Simulation summary

1. Ga2Al2Sb3As (space group Fmm2): r2SCAN (remark: doubtful: it includes the strain energy of another functional's geometry) energy of mixing from GaAlAs2 and GaAlSb2 in the P-4m2 structure 15.96 meV/atom